Simulation summary

Eu2PaO4Cl (P4/mmm) / DFT-HSE06 / average volume per atom 17.1 Å^3/atom